Computed values

When rhombohedral Fe2Sb3 in R-3c is calculated with rVV10, the DOS near EF (about ±0.2 eV) is 0.806 states/eV per atom, the spin polarization near EF is -16.13 % and the largest on-site spin moment is 0.748 μB.
When U3Si in I4/mmm is calculated with HSE06, the DOS near EF (about ±0.2 eV) is 1.087 states/eV per atom and the energy difference ΔE with respect to the Pm-3m phase is -41.38 meV atom⁻¹.
We ran revTPSS on MgY2Ni4Si3 in P-4m2 (+1% biaxial strain in the (110) plane) and found that its DOS near EF (about ±0.2 eV) is 0.672 states/eV per atom.
When monoclinic Zr3Pt2Si4 in C2/m is calculated with LDA, the DOS near EF (about ±0.2 eV) is 0.289 states/eV per atom.
When tetragonal HfOs4Zn2Ge in P4/mmm is calculated with LDA, the DOS near EF (about ±0.2 eV) is 0.833 states/eV per atom.
We ran LDA on tetragonal BaRhIrSn2 in I-4m2 ((100) plane strained biaxially by +2.4%) and found that its DOS near EF (about ±0.2 eV) is 0.436 states/eV per atom.
We ran mBEEF on Pt2CuGa in P4/mmm and found that its DOS near EF (about ±0.2 eV) is 0.192 states/eV per atom.
When hexagonal InSb in P63/mmc (at the lattice parameters of InAs) is calculated with SCAN, the DOS near EF (about ±0.2 eV) is 0.343 states/eV per atom and the average vF is 10.17 10⁵ m/s.
We ran r2SCAN on rhombohedral PdNi6 in R-3m and found that its DOS near EF (about ±0.2 eV) is 1.277 states/eV per atom, its spin polarization near EF is -75.94 % and its largest on-site spin moment is 0.812 μB.
We ran r2SCAN-L on cubic LaC2 in Fm-3m (at the lattice parameters of LaN2) and found that its DOS near EF (about ±0.2 eV) is 0.889 states/eV per atom and its average vF is 5.081 10⁵ m/s.
When tetragonal TaMnIr6 in P4/mmm is calculated with PBEsol, the DOS near EF (about ±0.2 eV) is 0.736 states/eV per atom, the spin polarization near EF is 38.65 % and the largest on-site spin moment is 2.862 μB.
When trigonal Ti3Nb3C4 in P3m1 is calculated with PBEsol, the DOS near EF (about ±0.2 eV) is 0.584 states/eV per atom.
When AgSn2Sb in P4/mmm is calculated with LDA, the DOS near EF (about ±0.2 eV) is 0.465 states/eV per atom and the average vF is 10.71 10⁵ m/s.
We ran LDA on omega-phase Ti (+1.2% shear deformation between [11-20] and [1-100]) and found that its DOS near EF (about ±0.2 eV) is 1.013 states/eV per atom, its average vF is 2.383 10⁵ m/s, its energy relative to the unstrained structure is 0.425 meV atom⁻¹ and its shearing stress is 0.690 GPa.
We ran vdW-DF-cx on cubic LaAgZn2 in Fm-3m and found that its DOS near EF (about ±0.2 eV) is 0.385 states/eV per atom, its average vF is 4.922 10⁵ m/s, its C11 is 92.86 GPa, its C12 is 51.11 GPa and its C44 is -35.40 GPa.
When tetragonal Cu3In4Sn in P4mm is calculated with optB88-vdW (remark: doubtful), the DOS near EF (about ±0.2 eV) is 0.352 states/eV per atom.
We ran r2SCAN on Cu2Ga3Sn in Cmmm and found that its DOS near EF (about ±0.2 eV) is 0.370 states/eV per atom.
We ran vdW-DF-C09 on CaPdP in P63/mmc (+2% biaxial strain in the (10-10) plane) and found that its DOS near EF (about ±0.2 eV) is 0.602 states/eV per atom.
When tetragonal HfRhIn5 in P4/mmm (2 GPa) is calculated with r2SCAN-L, the DOS near EF (about ±0.2 eV) is 0.402 states/eV per atom.
When tetragonal Fe2Pt5Zn in I4/mmm (at the lattice parameters of Fe2Ni5Zn) is calculated with optPBE-vdW, the DOS near EF (about ±0.2 eV) is 0.816 states/eV per atom, the spin polarization near EF is 20.39 % and the largest on-site spin moment is 1.568 μB.
When antiperovskite La3InN ((001) plane strained biaxially by +4.5%) is calculated with SCAN, the DOS near EF (about ±0.2 eV) is 0.461 states/eV per atom, the energy relative to the unstrained structure is 44.02 meV atom⁻¹ and the direction-averaged in-plane stress σip (positive for tension) is 5.582 GPa.
When D019 Ti3In in P63/mmc (+1% biaxial strain in the (0001) plane) is calculated with HSE06, the DOS near EF (about ±0.2 eV) is 0.444 states/eV per atom.
We ran rev-vdW-DF2 on rhombohedral P4Se3 in R-3m (remark: doubtful: it relaxed to a cell whose proportions differ from the given one's by over 8%) and found that its DOS near EF (about ±0.2 eV) is 0.086 states/eV per atom.
When tetragonal InCuBi2O2S2 in P-4m2 (at the lattice parameters of LiCuBi2O2S2) is calculated with r2SCAN+D3(BJ), the DOS near EF (about ±0.2 eV) is 0.314 states/eV per atom.